Simulation summary

[r2SCAN meta-GGA] LuScBiTe (P1): average distance from Lu to its 6 nearest neighbors = 3.041 angstrom
[r2SCAN meta-GGA] lutetium orthoniobate (C2/m, #12): average distance from Lu to its 6 nearest neighbors = 2.214 angstrom